{"compound": "amorphous In-Zn oxide (In:Zn = 5:1)", "system": "O atom (bonded to 4 In; 3.79 Å from the defect) at interstitial H (charge +1; as a hydroxyl; nearest metals In at 2.6 Å, In at 2.7 Å, In at 2.8 Å, In at 2.9 Å and In at 3.0 Å)", "method": "HSE06 on r2SCAN geometries", "remark": "such values missed their lab check; a learned potential made the glass", "¹⁷O quadrupole coupling C_Q (eQV_zz/h) [MHz]": -3.44}
{"compound": "bare Pt(111)", "system": "ordered monolayer of the alcohol C12H26O (R-OH → RO* + ½ H2, R = dodecyl), 5 molecules per nm², 1 per cell", "method": "rev-vdW-DF2", "remark": "this kind of calculation missed its lab check; such tilts were far too large", "chain tilt angle from the surface normal [°]": 34}
{"compound": "GaSe monolayer supported on a polar α-In₂Se₃-like Al₂Se₃ monolayer", "system": "1x1 on 1x1, misfit strain in the polar layer, difference between its polarization states, P toward GaSe minus P away", "method": "optB86b-vdW", "remark": "not checked against measurements; sensitive to the choice of valence shells", "energy change per unit area [meV Å⁻²]": 0.59}
{"compound": "entrance-channel complex of the protolysis MoBr₄(g) + CH₃CH(CH₃)OH(g) → Mo(CH₃CH(CH₃)O)Br₃(g) + HBr(g)", "system": "triplet multiplicity", "method": "PBE0-D3(BJ)//ωB97X-D3(BJ)", "remark": "not checked against measurements", "relative enthalpy at 298 K (vs. separated reactants) [kJ mol⁻¹]": -72.6}
{"compound": "GaP", "system": "zinc–vacancy defect pair (Zn_Ga–Vac_P), charge +1, spin 1/2, about C3v symmetry, nucleus: Ga with 4 P at 2.36 to 2.39 Å, 3.7 Å from the atom with the most spin, mean of 3 alike", "method": "DFT-HSE06", "remark": "this charge is never the stable one; the isotropic part lacks core polarization", "⁶⁹Ga A-tensor eigenvalue of least magnitude [MHz]": 21.1, "gallium-69 hyperfine parameter along the principal axis of second-strongest coupling [MHz]": 21.6, "⁶⁹Ga A-tensor eigenvalue of largest magnitude [MHz]": 27.4}
{"compound": "zircon-type HfSiO₄", "system": "copper-for-hafnium substitution, spin-polarized, total moment 1 μB at charge state -2 and 0 μB at charge state -3", "method": "HISS", "remark": "such values missed their lab check", "E_rel (q = -2, from the q = -3 geometry) [eV]": 1.10, "HR factor, q = -2, starting at the q = -3 geometry": 24, "effective phonon energy ħΩ in charge state -2, along the -2/-3 configuration coordinate [meV]": 38, "E_rel (q = -3, from the q = -2 geometry) [eV]": 1.08, "HR factor, q = -3, starting at the q = -2 geometry": 25, "effective phonon energy ħΩ in charge state -3, along the -2/-3 configuration coordinate [meV]": 36}
{"compound": "dissociation of adsorbed SiClF₃ into SiClF₂* and F* on Si-terminated Mo₅Si₃(110)", "method": "r2SCAN+rVV10//rev-vdW-DF2", "remark": "not checked against measurements", "energy change of the surface reaction, each species adsorbed on its own [eV]": -0.48}
{"compound": "SiO₂(101) (α-cristobalite, 4.9 single silanols/nm²)", "system": "band of the Si-O stretch of OH bonded to Si (mixed with the bend of OH bonded to Si; motion of the slab's own bonds; the lower in wavenumber of 2 such; one mode per cell) at the reacting site after the step Hf-O-H* + SiMe3(NMe2) → Hf-O-SiMe3* + HNMe2 (earlier: HfCl4 binds at O-H and loses Cl as HCl, then H2O replaces the grafted group's Cl with OH, releasing HCl (three times)), lateral cell size 1.6 nm²", "method": "DFT-PBEsol", "remark": "such values missed their lab check in r2SCAN+rVV10; another conformer than in r2SCAN+rVV10; the product may have lower forms", "ω_harm [cm⁻¹]": 892}
{"compound": "aqueous-phase scission of the tantalum–oxygen bond in TaO(OH)₂-OTaO(OH)₂ (a molecular model for Ta₂O₅) by HF", "system": "explicit solvation by 2 extra H2O, etchant conc. 1 M, alternate mechanism to the lowest found, via initial addition of the new ligand to the metal", "method": "LC-ωPBE-D3(BJ)/SMD//B3LYP-D4", "remark": "this method missed its lab check; the metal has fewer neighbors than in many solids, so may react far more easily than its film; the metal may hold too few waters; ωB97M-V's barriers on metals are below measured ones; forms with a further bridge, which can be much lower, were left out", "free energy of activation ΔG_act (25 °C, max. rise from reactants or any prior minimum) [kJ mol⁻¹]": 71.5}
{"compound": "interstitial H near the interface of amorphous Y2O3 on amorphous SiO2", "system": "3.8 Å into the amorphous Y2O3 from interface 1, bonded to 1 O at charge +2, bonded to 3 Y at charge -1", "method": "DFT-HSE06", "remark": "one site in one model; a metastable level; includes a wider rearrangement of the stack; the H stays a proton, with its electrons on the stack's own atoms; not converged with the cell's size; its depth differs with its charge; this method missed its lab check; includes rebonding", "vertical defect level above the valence band edge of amorphous Y₂O₃, charge state 0 to -1 [eV]": 5.50, "E(q = -1, geometry of q = 0) − E(q = -1, relaxed geometry) [eV]": 3.21, "vertical defect level above the valence band edge of amorphous Y₂O₃, charge state -1 to 0 [eV]": -0.14, "E(q = 0, geometry of q = -1) − E(q = 0, relaxed geometry) [eV]": 2.43, "mass-weighted structural difference between the equilibrium geometries in charge states 0 and -1 [amu^½ Å]": 15.1}
{"compound": "OH/H-terminated Si(100)-(2×1) (one of each per dimer, all OH on the same side of the dimer row)", "system": "adsorbed product of the step O-H* + O-Si(SiCl3)Cl2* → (O)2Si(SiCl3)Cl* + HCl (earlier: Si2Cl6 binds at O-H and loses Cl as HCl; SiCl3 = trichlorosilyl), adsorbed at an areal density of 0.85/nm²", "method": "r2SCAN on r2SCAN+rVV10 geometries", "remark": "the surface is metastable, as it has a lower form; the product may have lower forms", "ΔE_vac relative to the adsorbate-free surface [eV]": 0.59}
{"compound": "wurtzite AlN", "space_group": "P63mc", "system": "Sc on Al's site next to Ti on Al's site, charge -1, spin 1, about Cs symmetry, nucleus: Sc with 4 N at 2.05 to 2.09 Å, part of the defect, 2.85 Å from the atom with the most spin", "method": "DFT-HSE06", "N↑ − N↓ in the atom's Voronoi cell [electrons]": 0.197, "net s-electron spin within the atom's projector augmented-wave sphere [electrons]": 0.002, "p-projected spin magnetization within the atom's PAW sphere [electrons]": 0.013, "d-projected spin magnetization within the atom's PAW sphere [electrons]": 0.154}
{"compound": "first transition state for Si–Ge bond cleavage in SiH₂(GeH₃)-GeH₃ (SiGe cluster model) by HF in water", "system": "6 further explicit waters, etchant at 1 mol/L, associative path; at this point: Si-F forms", "method": "B3LYP-D4/C-PCM", "Si(central)–Ge(leaving) bond length [angstrom]": 2.470, "absolute value of the imaginary frequency [cm⁻¹]": 96, "length of the forming Si–F bond [angstrom]": 2.102, "angle of the bond being formed to the leaving-group bond [°]": 176}
{"compound": "HfZrO₄", "space_group": "#7", "system": "carbon–strontium defect pair (C_O–Sr_Hf), polar orthorhombic phase, Hf and Zr in alternate (001) planes, charge -2, on the O site with 2 Hf at 2.12 to 2.24 Å and 2 Zr at 2.15 to 2.26 Å, atom: Hf with 6 O at 2.03 to 2.27 Å and 1 C at 2.11 Å, 2.1 Å from the defect", "method": "HSE06 ΔSCF on r2SCAN geometries", "remark": "such values missed their lab check, which had only other elements; the frozen core may make Hf's shifts 10 to 20% too large", "ΔE_B(Hf 4f) relative to the perfect crystal [eV]": -1.25}
{"compound": "a parallel bilayer of GaSe-type AlSe on GaSe in AbbA CaaC stacking", "system": "sites lettered from the bottom, anions in capitals, strained to a common lattice", "method": "DFT (LDA)", "remark": "not checked against measurements", "VBM relative to the vacuum level above [eV]": -5.646, "conduction band edge E_c relative to the vacuum level on the upper side [eV]": -4.193}
{"compound": "CH₂CHCH₂-precovered Mo(110) (2.7 CH₂CHCH₂ per nm²) with adsorbed N₂O", "system": "simulation cell of 1.12 nm² in the surface plane", "method": "r2SCAN+rVV10//rev-vdW-DF2", "remark": "the same calculation in rev-vdW-DF2 missed its lab check on clean surfaces; an adsorbed state may be short-lived; it may split as it lands", "ΔE_ads (negative for stable adsorption) [eV]": -3.45}
{"compound": "VN", "space_group": "P-6m2", "system": "Zr migration by the vacancy mechanism, on V's site, paired with a vacancy of V", "method": "DFT-r2SCAN", "remark": "not checked against measurements; a structure wasn't relaxed in its final electronic state; activation energies built on it missed their lab check", "in-plane migration barrier, (001) plane [eV]": 2.74, "E_m (3D), upper bound [eV]": 3.17, "energy of the highest solute–vacancy exchange transition state above the lowest-energy solute–vacancy pair [eV]": 1.88}
{"compound": "Ta5N6", "space_group": "P63/mcm", "system": "H trapped at a vacancy of Ta, the lowest of the inequivalent Ta sites, H next to 1 N, including the vacancy's formation, H taken from H2 gas, removed Ta referred to the pure element", "method": "PBEsol on rescaled r2SCAN geometries", "remark": "not checked against measurements; the real crystal is probably full of vacancies, unlike this ideal one; a site further from the vacancy may bind it more", "solution energy E_sol excluding zero-point energy [eV]": 1.03, "energy of dissolution (r2SCAN ZPVE included) [eV]": 1.19}
{"compound": "CO on hydroxylated MgO(111) (13.1 μ-OH per nm²)", "system": "molecular adsorption, coverage 1.09 nm⁻²", "method": "RPBE-D3//r2SCAN+rVV10", "remark": "not checked against measurements", "binding energy to the surface (negative if bound) [eV]": -0.17}
{"compound": "amorphous indium-zinc oxide (2:1 In:Zn)", "system": "O atom (bonded to 2 In and 2 Zn; 3.15 Å from the defect) at interstitial H (charge -1; as H on metal; nearest metals Zn at 1.7 Å, In at 2.0 Å, Zn at 2.5 Å, In at 3.1 Å and In at 3.3 Å)", "method": "DFT-r2SCAN", "remark": "such values missed their lab check; a learned potential made the glass; usually not the lowest form at this charge; includes a lasting rearrangement of the glass", "¹⁷O quadrupole coupling C_Q (eQV_zz/h) [MHz]": 2.50, "η_Q": 0.19}
{"compound": "EtCp adsorbed on Al/Ru-terminated RuAl(110)", "method": "rev-vdW-DF2", "q_Bader(ads) [e]": -0.74, "adsorption-induced work function shift Δφ for a surface area of 1.01 nm² per adsorbate [eV]": -0.93, "highest-frequency harmonic mode of the adsorbate [cm⁻¹]": 3072}
{"compound": "diamond (C)", "system": "boron–nitrogen defect pair (B_C–N_C), charge -1, spin 1/2, about Cs symmetry, nucleus: C with 3 C at 1.48 Å, with the most spin", "method": "DFT-HSE06", "¹³C hyperfine A-tensor eigenvalue closest to zero [MHz]": 139, "principal ¹³C hyperfine coupling constant of intermediate magnitude [MHz]": 139, "¹³C hyperfine tensor eigenvalue with the largest absolute value [MHz]": 325, "core spin-polarisation contribution to the ¹³C Fermi contact term [MHz]": -74.0}
{"compound": "reaction Zr(N(CH3)2)4(g) + 2 SiH4(g) → ZrSi2(s) + 4 CH3NCH2(g) + 6 H2(g)", "method": "optB88-vdW//rev-vdW-DF2", "remark": "this method missed its lab check, putting depositions too far uphill", "reaction energy (electronic) [eV]": 4.55, "ΔG at 200 °C with each gas at 1 bar [eV]": -0.45, "ΔG at 300 °C with each gas at 1 bar [eV]": -1.32, "ΔG at 400 °C with each gas at 1 bar [eV]": -2.22}
{"compound": "InGaZnO4 (R3m) with Tl on 25% of the Zn sites (3.1×10²¹ cm⁻³)", "system": "crystal with Ga and Zn in separate layers, periodic array of neutral dopants, at the undoped r2SCAN lattice, no spin-orbit coupling", "method": "TASK on r2SCAN geometries", "remark": "not checked against measurements; its carriers are neither clearly free nor bound", "M_tot per dopant [μB]": 0.50, "magnetisation projected onto the Tl atom [μB]": 0.17, "magnetic moment on the ligands of Tl [μB]": 0.23}